DFT results

According to r2SCAN+rVV10, individual Pb atom on free-standing graphene with a pore-6 defect (six atoms of one ring removed) and 6 N substitutionals on the rim sites (where it lands) (remark: this method missed its lab check) has a magnitude of z relative to the sheet midplane of 0.00 angstrom.
According to HSE06-D3(BJ)//r2SCAN+rVV10 with a ωB97M-V cluster correction, the reaction SiH3CH3(g) → SiH2CH3* + H* (dissociative adsorption) at the two atoms of the upper terrace's last dimer (bare Si and bare Si) on otherwise H-passivated Si(001)-2×1 surface with rebonded SB steps (4.73 nm² cell) (remark: not checked against measurements) has an adsorption energy prior to reaction, negative for binding of -0.40 eV and a reaction energy from separated reactants to product of -2.38 eV.
According to HSE06, Ca2Na2O10Ta3 (space group I4/mmm) (r2SCAN structure) has an average Fermi velocity of 8.04 ×10⁵ m/s.
At the HSE06 level, the (Zn_Ga–H_i) defect complex in indium gallium zinc oxide (InGaZnO4) (space group P2/m) (Ga and Zn ordered in rows, charge +1, spin 1/2, about C1 symmetry, nucleus: Zn with 5 O at 1.93 to 2.17 Å, part of the defect, 2.06 Å from the atom with the most spin) (remark: the isotropic part lacks core polarization) shows an isotropic hyperfine coupling constant of ⁶⁷Zn of -13.2 MHz and an axial hyperfine parameter b(⁶⁷Zn) (where A∥ = a + 2b) of -0.67 MHz.
At the r2SCAN+rVV10//rev-vdW-DF2 level, the reaction MoI2* → MoI* + I* on Mo(110) precovered with 6.2 O per nm² (1.12 nm² cell) (remark: this method puts whole depositions too far uphill; the layer rearranges into a higher form than its reference, and a lower one may exist) shows a ΔE of reaction with adsorbates at infinite separation of 0.38 eV.
At the HSE06 level, polar orthorhombic (Pca21) ZrO2 with Lu on 3.12% of the cation sites and Ta on 3.12% of the cation sites (stress-free, one quasi-random Zr30LuTaO64 cell, single domain, axis 1 the long one and 3 along the polarization as counted from fluorite) (remark: not checked against measurements) shows a piezoelectric strain constant d33 of -1.6 pm/V, a piezoelectric strain constant d31 of -4.8 pm/V, a piezoelectric strain constant d32 of -2.4 pm/V, a piezoelectric strain constant d15 of -4.1 pm/V, a piezoelectric strain constant d24 of 7.3 pm/V and an effective piezoelectric coefficient d33,f of a clamped film along c of -3.62 pm/V.
According to PBE0-D3(BJ), the gas-phase reaction [In(CF3)3]2 → 2 In(CF3)3 (remark: the dimer is a loose pair) has a 298 K dissociation enthalpy of 62.3 kJ/mol and a reaction entropy at 298 K and 1 bar of 240 J/(mol K).
At the HSE06 level, a Ni_i center in ferroelectric orthorhombic hafnium(IV) oxide (remark: a lower state may be missing; less sure for a partly filled d or f shell; the host's gap may be too narrow; this method missed its lab check) shows a (+3/+2) charge transition level above the VBM of 0.71 eV, a (+3/+2) charge transition level below the CBM of 5.36 eV, a (+2/+1) charge transition level above the VBM of 2.72 eV, a (+2/+1) charge transition level below the CBM of 3.35 eV, a (+1/0) charge transition level above the VBM of 4.41 eV and a (+1/0) charge transition level below the CBM of 1.67 eV.
According to scalar-relativistic r2SCAN, a free pair of neutral oxygen and palladium atoms (lowest electronic state found, head-on collision, by centre-of-mass energy) (remark: not checked against measurements) has a minimum internuclear distance at a collision energy of 1000 eV of 0.4507 angstrom and a minimum internuclear distance at a collision energy of 3000 eV of 0.2929 angstrom.
According to LDA, the anatase modification of TiO2 ((001) film at 0% biaxial strain, space group I41/amd, the ideal anatase cell's axes a ≤ b, single domain at 0 K and fixed strain) (remark: the same calculation in r2SCAN+rVV10 missed its lab check) has an orientationally averaged static dielectric constant of 44.6, a zero-frequency dielectric constant for E ⊥ film plane of 27.4, a total (electronic + ionic) dielectric constant along a of 53.3, a static permittivity εb of 53.3 and a static permittivity parallel to the c axis of 27.4.
At the DD-PBE0 on HSE06 geometries level, As on Si's site next to a vacancy of Si in α-quartz SiO2 (space group P3221) (charge 0, spin 1/2, about C1 symmetry, nucleus: O with 1 O at 1.33 Å and 1 Si at 1.69 Å, part of the defect, 1.33 Å from the atom with the most spin) shows a ¹⁷O isotropic hyperfine coupling constant of -33.4 MHz, a ¹⁷O anisotropic hfi parameter (A∥ − a)/2 of -45.7 MHz, a quadrupolar coupling constant χ of oxygen-17 of -13.6 MHz and a net unpaired spin inside the atomic Voronoi polyhedron of 0.227 electrons.
At the RPBE level, an ordered alloy with aluminum at a site fraction x = 1/6 on the gallium sublattice of gallium mononitride (GaN) (space group P6_3mc) (wurtzite structure, neutral Ga5AlN6 cell of symmetry P31m, in shear on (10-10) along [-12-10], other stresses relaxed) (remark: not checked against measurements; earlier instabilities weren't tested) shows an ideal shear strength τ_max (first peak of true stress vs. strain) of 18.8 GPa, a critical engineering shear strain at the stress peak of 28 % and a solute-induced relative change in the ideal shear strength (ISS) of the host of 1.1 %.
According to ωB97X-D3(BJ), gaseous Nb(O)H3⁻ (doublet, anion of: trihydridooxoniobium) has a Hirshfeld charge on Nb of 0.30 e, a Hirshfeld charge on O of -0.51 e, a minimum Hirshfeld charge on a single H atom of -0.28 e, a most positive stockholder (Hirshfeld) charge of any H atom of -0.25 e, a Hirshfeld atomic spin population of niobium of 0.93 and a Hirshfeld atomic spin population of oxygen of -0.01.
According to r2SCAN+rVV10, the reaction Ru(PhEt)(Et-chd) → Ru(PhEt)* + Et-chd* (Ru(PhEt)(Et-chd) = (1-ethyl-1,4-cyclohexadiene)(ethylbenzene)ruthenium) at a full inhibitor layer of aniline (bound by aniline → C6H6N* + ½ H2; 1.9 per nm²), less one molecule per cell, on bare Ru(0001) (1.57 nm² cell) (remark: not checked against measurements) has a ΔE_rxn (separated reactants → adsorbed products) of -2.78 eV.
According to r2SCAN + T-matrix and Boltzmann transport, an Er_Si center in zinc blende GeSi (space group F-43m) (ordered model, charge +1, Er relaxed off the site, no free-carrier scattering, 1e20 defects/cm³, 300 K, relaxation-time approximation) (remark: this method missed its lab check on dopants that give free carriers; rough, as its electronic state depends on the k-points; the real, disordered material conducts heat much less well; sensitive to a small gap between the defect's levels) has a phonon frequency at 50% thermal conductivity accumulation of 1.9 THz and a phonon mean free path (MFP) at which cumulative κ reaches 50% of the total of 73 nm.
At the binary-encounter-Bethe (BEB) theory on Hartree-Fock orbitals with an ωB97M-V threshold level, gaseous Sc(NH2) (name: amidoscandium) (remark: not checked against measurements; its ionization threshold is unsure; Hartree-Fock's electronic state may differ from DFT's) shows a peak electron-impact total ionization cross section (TICS) of 7.84 Å² and an electron ionization (EI) cross-section peak energy of 55 eV.